Calculated properties

GGA-PBEsol gives tetragonal ZrGa3 [I4/mmm, No. 139] an average DOS within approximately ±0.2 eV of the Fermi level of 0.285 states/eV per atom and an average Fermi velocity of 7.315 10⁵ m/s.

GGA-PBEsol gives the (100) surface of rutile VO2 [P42/mnm] (4.5 Å film) an average DOS within approximately ±0.2 eV of the Fermi level of 0.392 states/eV per atom, a spin polarization around the Fermi energy of 97.47 % and a highest spin magnetic moment among all atomic sites of 0.764 μ_B.

LDA predicts that tetragonal Zr2Ga [I4/mcm, No. 140] has an average DOS within approximately ±0.2 eV of the Fermi level of 0.934 states/eV per atom.

LDA predicts that the (001) surface plane of cubic Ni [Fm-3m, No. 225] (6.9 Å slab) has an average DOS within approximately ±0.2 eV of the Fermi level of 1.791 states/eV per atom, a spin polarization around the Fermi energy of -83.12 % and a highest spin magnetic moment among all atomic sites of 0.719 μ_B.

PBEsol+D3 gives the (110) surface plane of cubic TlBi [F-43m, No. 216] (19.4 Å slab) (remark: doubtful: the cells may differ in a second way, such as a distortion that only some of them made, so their differences needn't come from the stated change) an average DOS within approximately ±0.2 eV of the Fermi level of 0.191 states/eV per atom.

r²SCAN gives the (11-20) surface of NiTeSe [P3m1] (7.4 Å film) an average DOS within approximately ±0.2 eV of the Fermi level of 0.618 states/eV per atom.

GGA-PBE gives tetragonal CoNiSi4 [P4/mmm, No. 123] an average DOS within approximately ±0.2 eV of the Fermi level of 0.187 states/eV per atom.

WC gives the (110) surface plane of tetragonal HfCd [P4/nmm, No. 129] (8.6 Å slab) an average DOS within approximately ±0.2 eV of the Fermi level of 0.788 states/eV per atom.

GGA-PBE predicts that the (10-10) surface of GaSe [P63/mmc] (9.9 Å film) has an average DOS within approximately ±0.2 eV of the Fermi level of 0.308 states/eV per atom.

GGA-PBE gives the (110) surface plane of B2 ScAg [Pm-3m, No. 221] (7.3 Å slab) an average DOS within approximately ±0.2 eV of the Fermi level of 1.246 states/eV per atom.

GGA-PBEsol gives the (10-10) surface of hcp Tc [P63/mmc] (9.4 Å film) an average DOS within approximately ±0.2 eV of the Fermi level of 1.077 states/eV per atom.

GGA-PBEsol predicts that PtAs2 [P-3m1] has an average DOS within approximately ±0.2 eV of the Fermi level of 0.458 states/eV per atom and an average Fermi velocity of 9.822 10⁵ m/s.

GGA-PBE predicts that the (11-20) surface plane of delta-WN (5.7 Å slab) has an average DOS within approximately ±0.2 eV of the Fermi level of 0.333 states/eV per atom.

r²SCAN predicts that the (100) surface plane of tetragonal IrPdGe [P4/nmm, No. 129] (5.8 Å slab) has an average DOS within approximately ±0.2 eV of the Fermi level of 0.697 states/eV per atom.

r²SCAN predicts that the (11-20) surface plane of trigonal TaSi3C2Ge2 [P3m1, No. 156] (8.4 Å slab) has an average DOS within approximately ±0.2 eV of the Fermi level of 0.272 states/eV per atom.

GGA-PBE gives the (010) surface plane of orthorhombic ScCoSi [Pnma, No. 62] (4.0 Å slab) an average DOS within approximately ±0.2 eV of the Fermi level of 0.975 states/eV per atom.

GGA-PBEsol gives orthorhombic Mn2Fe3 [Fmmm, No. 69] an average DOS within approximately ±0.2 eV of the Fermi level of 1.280 states/eV per atom, a spin polarization around the Fermi energy of 49.90 % and a highest spin magnetic moment among all atomic sites of 2.081 μ_B.

GGA-PBEsol gives the (11-20) surface plane of rhombohedral NaMoSO [R3m, No. 160] (6.1 Å slab) an average DOS within approximately ±0.2 eV of the Fermi level of 0.241 states/eV per atom.

r²SCAN gives the (001) surface plane of C49 HfSi2 (7.3 Å slab) an average DOS within approximately ±0.2 eV of the Fermi level of 0.329 states/eV per atom.

GGA-PBEsol predicts that orthorhombic Fe2Co2PtNi [Amm2, No. 38] has an average DOS within approximately ±0.2 eV of the Fermi level of 0.893 states/eV per atom, a spin polarization around the Fermi energy of -51.02 % and a highest spin magnetic moment among all atomic sites of 2.718 μ_B.

GGA-PBE gives the (001) surface of Sr2AuC [Cmcm] (5.0 Å film) an average DOS within approximately ±0.2 eV of the Fermi level of 1.598 states/eV per atom.

GGA-PBEsol predicts that the (001) surface plane of monoclinic FeMoSi2 [P21, No. 4] (4.7 Å slab) has an average DOS within approximately ±0.2 eV of the Fermi level of 0.896 states/eV per atom, a spin polarization around the Fermi energy of -33.07 % and a highest spin magnetic moment among all atomic sites of 1.770 μ_B.

LDA (VWN) gives a thin (010)-oriented layer of ordered W0.5Mo0.5Si2 (t_film ≈ 8 Å, surface ∥ parent {001}_tet, Al replacing the outermost Si) (remark: doubtful) an average DOS within approximately ±0.2 eV of the Fermi level of 0.751 states/eV per atom.

PBE+rVV10L predicts that a nanosheet of mackinawite (FeS) [P4/nmm, No. 129] (thickness 1 layer) has an average DOS within approximately ±0.2 eV of the Fermi level of 0.522 states/eV per atom.